First-principles data

PBE gives the (11-20) surface of HgMgSeTe (space group R3m) (6.7 Å film) a ⟨d$_{NN}$⟩ of 2.654 Å, a distance between the top and bottom atomic planes of the slab of 5.174 Å and a minimum atomic pair distance r$_{min}$ of 2.548 Å.

PBE predicts that the (10-11) face of rhombohedral Sb (space group R-3m, No. 166) (3.6 Å thick film) has a ⟨d$_{NN}$⟩ of 2.987 Å, a distance between the top and bottom atomic planes of the slab of 1.501 Å and a minimum atomic pair distance r$_{min}$ of 2.987 Å.

PBE+D3(BJ) predicts that a sheet of TiSnS4 (space group P2/m) (1 layer) has a ⟨d$_{NN}$⟩ of 2.473 Å, an out-of-plane distance between the outermost atoms of 2.923 Å, a lattice parameter a of 3.516 Å and a lattice parameter b of 6.216 Å.

PBEsol predicts that the (110) face of ordered W$_{0.5}$Mo$_{0.5}$Si$_{2}$ (space group Cmme, No. 67) (7.8 Å thick film) has a ⟨d$_{NN}$⟩ of 2.462 Å, a distance between the top and bottom atomic planes of the slab of 7.289 Å and a minimum atomic pair distance r$_{min}$ of 2.358 Å.

PBEsol predicts that the (110) face of LiFe$_{2}$ZnAs$_{2}$ (space group Pmma, No. 51) (3.8 Å thick film) (remark: doubtful) has a ⟨d$_{NN}$⟩ of 2.402 Å, a distance between the top and bottom atomic planes of the slab of 3.411 Å and a minimum atomic pair distance r$_{min}$ of 2.278 Å.

PBE gives the (001) face of Fe$_{2}$Co$_{3}$ (space group I4/mmm, No. 139) (14.2 Å thick film) a ⟨d$_{NN}$⟩ of 2.411 Å, a distance between the top and bottom atomic planes of the slab of 12.56 Å and a minimum atomic pair distance r$_{min}$ of 2.369 Å.

PBEsol gives the (11-20) surface of InGaAsSb (space group P3m1) (4.3 Å film) a ⟨d$_{NN}$⟩ of 2.502 Å, a distance between the top and bottom atomic planes of the slab of 2.757 Å and a minimum atomic pair distance r$_{min}$ of 2.412 Å.

r2SCAN predicts that the (111) face of Au$_{3}$Cu (space group Pm-3m, No. 221) (11.5 Å thick film) has a ⟨d$_{NN}$⟩ of 2.781 Å, a distance between the top and bottom atomic planes of the slab of 9.297 Å and a minimum atomic pair distance r$_{min}$ of 2.734 Å.

PBEsol gives the (100) face of PtBi$_{2}$ (space group I4/mmm, No. 139) (5.1 Å thick film) a ⟨d$_{NN}$⟩ of 2.854 Å, a distance between the top and bottom atomic planes of the slab of 2.994 Å and a minimum atomic pair distance r$_{min}$ of 2.802 Å.

PBEsol gives the (001) surface of Ti3CN2 (space group Immm) (9.0 Å film) a ⟨d$_{NN}$⟩ of 2.053 Å, a distance between the top and bottom atomic planes of the slab of 7.394 Å and a minimum atomic pair distance r$_{min}$ of 2.008 Å.

PBEsol gives the (101) face of TiTa$_{2}$Ru$_{3}$ (space group P4/mmm, No. 123) (8.7 Å thick film) a ⟨d$_{NN}$⟩ of 2.577 Å, a distance between the top and bottom atomic planes of the slab of 7.488 Å and a minimum atomic pair distance r$_{min}$ of 2.484 Å.

PBEsol predicts that the (010) face of HfTiSiGe (space group Pm, No. 6) (12.9 Å thick film) has a ⟨d$_{NN}$⟩ of 2.537 Å, a distance between the top and bottom atomic planes of the slab of 11.46 Å and a minimum atomic pair distance r$_{min}$ of 2.443 Å.

PBEsol predicts that the (10-11) face of SnP$_{3}$ (space group R-3m, No. 166) (16.3 Å thick film) has a ⟨d$_{NN}$⟩ of 2.325 Å, a distance between the top and bottom atomic planes of the slab of 14.12 Å and a minimum atomic pair distance r$_{min}$ of 2.193 Å.

PBEsol predicts that the (010) face of HfPdSi (space group Pnma, No. 62) (3.9 Å thick film) has a ⟨d$_{NN}$⟩ of 2.551 Å, a distance between the top and bottom atomic planes of the slab of 2.527 Å and a minimum atomic pair distance r$_{min}$ of 2.484 Å.

PBEsol gives the (11-20) face of NbSi$_{3}$C$_{4}$ (space group P3m1, No. 156) (4.7 Å thick film) a ⟨d$_{NN}$⟩ of 1.850 Å, a distance between the top and bottom atomic planes of the slab of 3.360 Å and a minimum atomic pair distance r$_{min}$ of 1.789 Å.

PBE predicts that the (101) surface of θ-Al2Cu (space group I4/mcm) (3.8 Å film) has a ⟨d$_{NN}$⟩ of 2.485 Å, a distance between the top and bottom atomic planes of the slab of 2.311 Å and a minimum atomic pair distance r$_{min}$ of 2.464 Å.

PBEsol predicts that the (11-20) face of LaNi$_{2}$Si (space group R-3m, No. 166) (6.0 Å thick film) has a ⟨d$_{NN}$⟩ of 2.425 Å, a distance between the top and bottom atomic planes of the slab of 4.187 Å and a minimum atomic pair distance r$_{min}$ of 2.268 Å.

PBEsol predicts that the (001) face of orthorhombic Ni$_{2}$Si (14.0 Å thick film) has a ⟨d$_{NN}$⟩ of 2.290 Å, a distance between the top and bottom atomic planes of the slab of 12.88 Å and a minimum atomic pair distance r$_{min}$ of 2.178 Å.

PBEsol gives the (110) face of YScN$_{2}$ (space group P4/mmm, No. 123) (11.7 Å thick film) a ⟨d$_{NN}$⟩ of 2.258 Å, a distance between the top and bottom atomic planes of the slab of 9.454 Å and a minimum atomic pair distance r$_{min}$ of 2.140 Å.

r2SCAN predicts that the (11-20) face of alpha-NaFeO2-type KBiS$_{2}$ (12.3 Å thick film) has a ⟨d$_{NN}$⟩ of 2.742 Å, a distance between the top and bottom atomic planes of the slab of 11.08 Å and a minimum atomic pair distance r$_{min}$ of 2.562 Å.

PBE predicts that the (11-20) face of delta-WN (space group P-6m2, No. 187) (10.0 Å thick film) has a ⟨d$_{NN}$⟩ of 2.155 Å, a distance between the top and bottom atomic planes of the slab of 8.474 Å and a minimum atomic pair distance r$_{min}$ of 2.109 Å.

PBE gives the (11-20) face of ordered Al$_{0.5}$Ga$_{0.5}$P (space group P3m1, No. 156) (3.9 Å thick film) a ⟨d$_{NN}$⟩ of 2.306 Å, a distance between the top and bottom atomic planes of the slab of 2.302 Å and a minimum atomic pair distance r$_{min}$ of 2.303 Å.

r2SCAN predicts that the (11-20) surface of PtCoO2 (space group R-3m) (8.4 Å film) has a ⟨d$_{NN}$⟩ of 1.908 Å, a distance between the top and bottom atomic planes of the slab of 7.089 Å and a minimum atomic pair distance r$_{min}$ of 1.863 Å.

PBE gives the (11-20) surface of GdEuO2 (space group R3m) (7.7 Å film) a ⟨d$_{NN}$⟩ of 2.218 Å, a distance between the top and bottom atomic planes of the slab of 6.034 Å and a minimum atomic pair distance r$_{min}$ of 2.158 Å.